- C10H4Br4N2 (Cc), at 4 GPa: rVV10 (remark: without LO-TO splitting) ω_max(Γ) 3176 cm⁻¹
- HfPdBi (P-62m): PET-OMat-S (machine-learned potential) (remark: without LO-TO splitting) ω_max(Γ) 169 cm⁻¹
- LaMnTiSi2 (I-4m2): r2SCAN (remark: doubtful; without LO-TO splitting) ω_max(Γ) 343 cm⁻¹
- monoclinic ordered Hf2Te2.5S0.5 (C2/m): PET-MAD-S 1.6 (machine-learned potential) (remark: without LO-TO splitting) ω_max(Γ) 398 cm⁻¹
- tetragonal CsPb2F5 (I4/mmm): r2SCAN+rVV10 (remark: without LO-TO splitting) ω_max(Γ) 317 cm⁻¹
- cubic RhPt3 (Pm-3m), +1.2% equibiaxial strain in (001): PBEsol (remark: without LO-TO splitting) ω_max(Γ) 208 cm⁻¹
- trigonal FeNi2Co9N3 (P-3m1): SevenNet-l3i5 (machine-learned potential) (remark: without LO-TO splitting) ω_max(Γ) 518 cm⁻¹
- PtAgCuAl5 (P3m1): MACE-MPA-0 (machine-learned potential) (remark: without LO-TO splitting) ω_max(Γ) 298 cm⁻¹
- tetragonal Al3BiTe2 (I4/mmm): MACE-MPA-0 (machine-learned potential) (remark: without LO-TO splitting) ω_max(Γ) 195 cm⁻¹
- tetragonal ScMnSi (P4/nmm): r2SCAN (remark: without LO-TO splitting) ω_max(Γ) 364 cm⁻¹
- tetragonal LuZrBi (P4/nmm): r2SCAN (remark: without LO-TO splitting) ω_max(Γ) 226 cm⁻¹
- tetragonal CrNi6Pb (P4/mmm): MACE-MPA-0 (machine-learned potential) (remark: without LO-TO splitting) ω_max(Γ) 240 cm⁻¹
- monoclinic InGaAlSb3 (Cm), uniaxial strain ε = +1.5% along [001]: HSE06 (remark: without LO-TO splitting) ω_max(Γ) 313 cm⁻¹
- YIrAl (P-62m): SevenNet-l3i5 (machine-learned potential) (remark: without LO-TO splitting) ω_max(Γ) 294 cm⁻¹
- monoclinic Y3ScIn4O12 (Pm): MACE-MPA-0 (machine-learned potential) (remark: without LO-TO splitting) ω_max(Γ) 595 cm⁻¹
- monoclinic ZrTiW2C3 (Cm): PET-OMat-S (machine-learned potential) (remark: without LO-TO splitting) ω_max(Γ) 707 cm⁻¹